| Formula | Symmetry | lab value | Functional | Enthalpy of formation [eV/atom] |
|---|---|---|---|---|
| ThUTe₂ | P4/mmm, no. 123 | - | r2SCAN | -1.06 |
| HfSi2PoO8 | I-4m2 | - | r2SCAN | -2.72 |
| rock-salt CsF | Fm-3m, no. 225 | formation enthalpy = -530.8 kJ/mol (B1, 298 K) | r2SCAN+rVV10 | -2.92 |
| La₂Ga₃ | Cmcm, no. 63 | - | PBEsol | -0.67 |
| Lu₃Y₂Pt₂In | I4cm, no. 108 | - | r2SCAN | -0.91 |
| EuHfN₂ | R-3m, no. 166 | - | r2SCAN | -1.76 |
| LaAu₃O₆ | C2/m, no. 12 | - | r2SCAN+rVV10 | -1.14 |
| YCuSb | F-43m, no. 216 | - | r2SCAN | -0.66 |
| BaHg₂BeS₄ | I222, no. 23 | - | r2SCAN+rVV10 | -1.03 |
| CsPt₂Sn | R-3m, no. 166 | - | PBE | -0.33 |
| delta-NbN | - | NbN (phase not stated): formation enthalpy = -246.86 kJ/mol (298 K) | r2SCAN+rVV10 | -1.19 |
| Li₄TeI₂ | R-3m, no. 166 | - | r2SCAN+rVV10 | -1.27 |